Computed values

low-density a-InGaZnO4 (ρ = 4.75 g/cm³), O atom (bonded to 1 In, 1 Ga and 2 Zn; 3.35 Å from the defect) at an O vacancy (charge 0; the missing O was bonded to 2 In and 1 Zn; nearest metals In at 1.8 Å, Zn at 2.2 Å, In at 2.5 Å, Ga at 3.3 Å and In at 3.6 Å) / r²SCAN (remark: not checked against measurements; a learned potential made the glass; includes a lasting rearrangement of the glass; with the core hole its sign may differ) / initial-state oxygen 1s core-electron binding energy minus its mean value in the film without defects: 0.39 eV / initial-state ΔBE(O 1s) vs. the same atom without the defect: -0.15 eV